DFT results

Compound, Symmetry, System, Method, Density of electronic states g(E) within roughly 0.2 eV on either side of the Fermi level [states/eV per atom]
CdBa2, I4/mmm, "(110)-oriented surface, 14.8 Å slab", PBEsol+SOC, 1.143